First-principles data

formula, system, method, remark, lowest-energy charge state over the entire Si0.75Ge0.25 bandgap [e]
an O vacancy with added NH near the interface of HfO2/SiO2 on Si0.75Ge0.25(001) strained to Si, "0.1 Å into the amorphous SiO2 from interface 1, the upper (001) face of Si0.75Ge0.25 against SiO2", HSE06 hybrid DFT, one site in one model; shallow levels aren't counted, 0.00
Si dangling bond (backed by three O) with added H near the interface of SiO2 on Si0.75Ge0.25(110) strained to Si, 4.3 angstroms inside the SiO2 (amorphous) from interface 2, HSE06 hybrid DFT, one site in one model; shallow levels aren't counted; a lower structure may be missing, 0.00